V2Ru3Ge2 (R3m), (11-20) surface, 8.3 Å film
functional: DFT (PBEsol)
density of states within about 0.2 eV of the Fermi level: 0.674 states/eV per atom

Ir (I4/mmm), As substituting for Ir, 1 in 36
functional: DFT-LDA
remark: doubtful: it includes the strain energy of another functional's geometry
substitution energy: 1.34 eV

tetragonal MnAlSi (P4/nmm), (100) face, 9.5 Å thick
functional: MS-B86bl
work function: 4.53 eV

tetragonal Zr3AgZn2 (P4/mmm), vanadium dopant on a zirconium site (13-fold site), site fraction 1/12
functional: hybrid DFT (HSE06)
remark: doubtful
net spin moment of the cell: 0.913 μB

cubic NaRaIrH6 (F-43m), O_{i}^× center, 36-atom supercell, referenced to the pure elements
functional: DFT (PBEsol)
remark: doubtful
defect formation energy: 2.04 eV

Ca2PtAu (P4/mmm)
functional: r2SCAN+SOC
computed band gap: 0.00 eV

triclinic Ga5AlP5As (P1)
functional: optB88-vdW
computed widest gap near the Fermi level: 0.641 eV
computed gap between filled and empty levels: 0.641 eV

CsRbLa2O4 (P-6m2), neutral Cs vacancy, 32-atom cell, from the pure elements
functional: DFT (PBEsol)
defect formation energy: 2.81 eV

tetragonal NiPO4 (nickel(III) phosphate) (I4_1md)
functional: DFT (r2SCAN)
mean electron mass: 1.45 electron masses

TiRuSi (Pnma)
functional: DFT (r2SCAN)
lattice constant a: 6.123 Å
lattice constant b: 3.975 Å
lattice constant c: 7.112 Å

tetragonal CaTi2Ga4 (I4/mmm)
functional: PET-OMat-S (machine-learned potential)
lowest optical phonon at the zone centre (negative if imaginary): 105.4 cm⁻¹

orthorhombic Cu2InSn (Pmmn), (100) face, 4.1 Å thick
functional: DFT (r2SCAN)
surface energy: 0.92 J/m²

tetragonal TiAgAl2 (I-4m2), (100) face, 9.7 Å thick
functional: HSE12
density of states within about 0.2 eV of the Fermi level: 0.526 states/eV per atom

monoclinic Co4PtNi8 (C2/m), (100) face, 11.7 Å thick
functional: HSE12s
density of states within about 0.2 eV of the Fermi level: 0.209 states/eV per atom
spin polarisation near the Fermi level: 18.27 %

BaRuIrAs2, (100) film, with a thickness of about 8 Å
functional: hybrid DFT (HSE06)
computed band gap: 0.00 eV

monoclinic SrSeO3 (strontium selenite) (P2_1/m), (100) face, 8.4 Å thick
functional: DFT-LDA
electron affinity: 1.67 eV

tetragonal Sc2MoO6 (P4_2/mnm)
functional: DFT (PBEsol)
elastic constant C13: 128.8 GPa
elastic constant C33: 408.6 GPa
elastic constant C44: 80.50 GPa
Poisson's ratio (Hill average): 0.309

orthorhombic MnPdPt3Zn3 (Pmmm)
functional: DFT (r2SCAN)
density: 13.69 g/cm³
mean distance to the nearest neighbour: 2.661 Å
lattice constant a: 3.470 Å
lattice constant b: 4.068 Å
lattice constant c: 8.104 Å
mean distance from Pd to its 12 nearest neighbours: 2.732 Å

trigonal Ni3Cu5In4 (P-3m1), (10-10) face, 3.7 Å thick
functional: PET-OMat-S (machine-learned potential)
surface energy: 1.05 J/m²

TiCoNiCu (F-43m)
functional: hybrid DFT (HSE06)
density of states within about 0.4 eV of the Fermi level: 0.359 states/eV per atom

tetragonal Sr2FeAsO6 (I4/m)
functional: r2SCANh
remark: not the ground state
computed widest gap near the Fermi level: 2.459 eV
computed gap between filled and empty levels: 2.459 eV
largest spin moment on one atom: 4.116 μB

Cs2PbCd2Se4 (C2/m)
functional: DFT-LDA
remark: doubtful: it includes the strain energy of another functional's geometry
energy of formation: -0.80 eV per atom

hexagonal MnFeAs (P-62m), (10-10) face, 16.1 Å thick
functional: DFT (r2SCAN)
work function: 4.23 eV

orthorhombic HfZr3Bi4 (Pmmn), Zr_{Hf}^× center, calculated in a cell of 32 atoms
functional: BEEF-vdW
density of states within about 0.4 eV of the Fermi level: 0.611 states/eV per atom

rhombohedral Ru2Ni3Cu2 (R-3m)
functional: DFT (r2SCAN)
energy of formation: 0.15 eV per atom

tetragonal SrTiNiAs2 (I-4m2), (100) face, 7.9 Å thick
functional: HSEsol
remark: doubtful: it includes the strain energy of another functional's geometry
surface energy: 1.17 J/m²

tetragonal W2CoNi4Cu (P4/mmm)
functional: PET-OMat-S (machine-learned potential)
volume: 12.1 Å³ per atom

Co4B3 (C2/c), neutral Co vacancy (site 1 of 2), 42-atom cell, B-rich
functional: DFT (r2SCAN)
defect formation energy: 1.05 eV

tetragonal Ni2AuZn (I-4m2), (100) face, 5.6 Å thick
functional: DFT (PBEsol)
work function: 4.94 eV

trigonal FeCoAl (P3m1)
functional: AM05
density of states within about 0.4 eV of the Fermi level: 0.799 states/eV per atom
spin polarisation near the Fermi level: -11.98 %
largest spin moment on one atom: 2.587 μB

monoclinic NbW4S10 (Cm)
functional: HSE12s
density of states within about 0.4 eV of the Fermi level: 0.184 states/eV per atom

orthorhombic VCoNi3Si7 (Amm2), Sb_{Si} center (site 3 of 5), site fraction 1/14
functional: DFT (PBEsol)
density of states within about 0.4 eV of the Fermi level: 0.445 states/eV per atom